Computed values

## HfO₂ (orthorhombic, (100) orientation) on SiO₂ (amorphous), Hf atom (bonded to 1 H at 1.95 Å and 7 O at 2.02 to 2.35 Å; bonded to the added H; 1.0 Å into the orthorhombic HfO2 from the interface) at interstitial H (charge -1; 1.1 Å into the orthorhombic HfO2 from the interface) in a stack
HSE06 ΔSCF results
remark: atoms' shifts narrowly missed their lab check; one small model of the interface; the frozen core made Hf's shifts 21% too large in test molecules
Hf 4f core-level shift relative to the same atom in the defect-free structure: -0.71 eV

## HZO (Pc), La atom occupying a Hf lattice site paired with an O vacancy defect (LaHf–VO), polar orthorhombic phase, Hf and Zr in alternate (001) planes, charge +1, on the O site with 2 Hf at 2.04 to 2.13 Å and 1 Zr at 2.17 Å, atom: Hf with 6 O at 1.99 to 2.23 Å, 2.4 Å from the defect
r2SCAN ΔSCF results
remark: such values missed their lab check, which had only other elements; the frozen core may make Hf's shifts 10 to 20% too large
Hf 4f core-level shift (CLS) referenced to the ideal bulk crystal: 0.15 eV
Hf 4f initial-state CLS vs. defect-free bulk: 0.13 eV
core-hole screening component of the hafnium 4f XPS chemical shift vs. the defect-free crystal: 0.02 eV

## all-amorphous HfO₂-on-Al₂O₃ stack, Hf atom (bonded to 1 H at 1.99 Å and 6 O at 2.09 to 2.20 Å; bonded to the added H; 1.4 Å into the amorphous HfO2 from the interface) at an O vacancy with added H (charge -1; 0.3 Å into the amorphous HfO2 from the interface) in a stack
PBEsol ΔSCF on HSE06 geometries results
remark: atoms' shifts narrowly missed their lab check; one small model of the interface; includes a wider rearrangement of the stack; the frozen core made Hf's shifts 21% too large in test molecules
Hf 4f binding energy shift relative to the average inside the defect-free amorphous HfO₂: -0.29 eV
Hf 4f initial-state shift with respect to the average binding energy in the interior of the amorphous HfO₂ without the defect: 0.04 eV
final-state contribution to the Hf 4f core-level shift relative to the mean line inside defect-free amorphous HfO₂: -0.33 eV

## (010)-oriented monoclinic HfO₂ between (110)-oriented molybdenum electrodes with an additional 5.6 oxygen atoms per square nanometre, Hf atom (bonded to 6 O at 2.03 to 2.29 Å; 2.2 Å from the defect's centre; 3.2 Å into the monoclinic HfO2(010) from the electrode's outer plane) at an O vacancy (4.3 Å into the monoclinic HfO2(010) from the electrode's outer plane) in a stack
r2SCAN ΔSCF results
remark: atoms' shifts narrowly missed their lab check; one small model of the interface; a lower structure may be missing; without the defect, a final state screened by an electron from the metal, up to 1 eV under the poorly screened one; the frozen core made Hf's shifts 21% too large in test molecules
Hf 4f core-level shift relative to the same atom in the defect-free structure: -0.51 eV

## orthorhombic Hf0.5Zr0.5O2(100) on amorphous SiO2, Hf atom (bonded to 6 O at 2.03 to 2.22 Å; 2.1 Å from the defect's centre; 6.4 Å into the orthorhombic Hf0.5Zr0.5O2 from the interface) at an O vacancy (charge 0; 5.9 Å into the orthorhombic Hf0.5Zr0.5O2 from the interface) in a stack
PBEsol ΔSCF on HSE06 geometries results
remark: atoms' shifts narrowly missed their lab check; one small model of the interface; the alloy is an ordered stand-in; the frozen core made Hf's shifts 21% too large in test molecules
Hf 4f core-level binding-energy shift relative to the mean line inside the defect-free orthorhombic Hf₀.₅Zr₀.₅O₂: -0.50 eV
initial-state contribution to the Hf 4f core-level shift, referenced to the mean line in defect-free orthorhombic Hf₀.₅Zr₀.₅O₂: -0.05 eV
core-hole screening contribution to the Hf 4f BE shift, referenced to the average over interior sites of defect-free o-Hf₀.₅Zr₀.₅O₂: -0.45 eV

## a-HfO₂-coated WS₂ monolayer, Hf atom (bonded to 5 O at 2.00 to 2.29 Å and 1 Hf at 3.79 Å; 2.0 Å from the defect's centre; 5.5 Å into the amorphous HfO2 from the interface) at an O vacancy (charge 0; 4.2 Å into the amorphous HfO2 from the interface) in a stack
PBEsol ΔSCF on HSE06+D3(BJ) geometries results
remark: atoms' shifts narrowly missed their lab check; one small model of the interface; the frozen core made Hf's shifts 21% too large in test molecules
Hf 4f binding energy shift relative to the average inside the defect-free amorphous HfO₂: -0.59 eV
Hf 4f initial-state shift with respect to the average binding energy in the interior of the amorphous HfO₂ without the defect: -0.19 eV
final-state contribution to the Hf 4f core-level shift relative to the mean line inside defect-free amorphous HfO₂: -0.40 eV

## all-amorphous HfO₂-on-InGa₃Zn₂O₈ stack, Hf atom (bonded to 6 O at 2.00 to 2.25 Å; 2.6 Å from the defect's centre; 0.1 Å into the amorphous HfO2 from the interface) at an O vacancy (charge +2; 2.0 Å into the amorphous HfO2 from the interface) in a stack
r2SCAN ΔSCF on HSE06 geometries results
remark: atoms' shifts narrowly missed their lab check; one small model of the interface; the frozen core made Hf's shifts 21% too large in test molecules
Hf 4f binding energy shift relative to the average inside the defect-free amorphous HfO₂: 0.54 eV